| Compound | Space group | Case | Method | Remark | Result |
|---|---|---|---|---|---|
| Ge1 Ni1 V1 | Pnma | - | PET-OMat-S (machine-learned potential) | - | atomic volume 13.1 A^3/atom |
| C3 Ca3 Se1(11-20) surface | P-6m2 | 6.1 Å thick film | TASK | - | CBM depth below vacuum 1.25 eV |
| Cd4 Hg1 S1 Te4(11-20) surface | R3m | 9.0 Å thick film | HISS | - | ionisation energy 6.02 eV |
| HfTi4C2N3 | C2/m | (001) surface, 14.5 Å film | r2SCAN meta-GGA | - | near-Fermi-level density of states (DOS, window half-width ≈ 0.2 eV) 0.308 states/eV per atom |
| Nb1 Pd1 | P4/mmm | - | r2SCAN meta-GGA | - | near-Fermi-level density of states (DOS, window half-width ≈ 0.2 eV) 0.799 states/eV per atom; average Fermi velocity 5.142 10⁵ m/s |
| ZrNb2C2 | Immm | (100) surface, 6.4 Å film | DFT (PBEsol) | - | E_surf 3.41 J/m^2 |
| Co3 Ni2 Pt1 | - | (001) surface slab, thickness of about 10 Å, with substitution of the outermost Co by Cu | r2SCAN meta-GGA | - | net spin moment 0.93 μB per atom |
| Sr3TaTi2O9 | P-3m1 | neutral Ta-on-Sr antisite (site 1 of 2), 45-atom cell, from the pure elements | N12 | doubtful: it includes the strain energy of another functional's geometry | E_form 6.15 eV |